First-principles data

| Compound | Case | Functional | Remark | d(O-H), q = 0 [Å] | O-H stretch harmonic vibrational frequency in the 0 charge state [cm-1] | Anharmonic O-H stretch wavenumber, charge state 0 [cm-1] | Harmonic O–D stretching frequency, charge state 0 [cm-1] | Anharmonic O-D stretch wavenumber at charge state 0 [cm-1] |
|---|---|---|---|---|---|---|---|---|
| O dangling bond (backed by one Si) with added H near the interface of SiO2 on Si(001) under 1.5% biaxial compression | 5.4 Å into the amorphous SiO2 from interface 1 | r2SCAN | one site in one model; this method missed its lab check | 0.963 | 3771 | 3575 | 2745 | 2641 |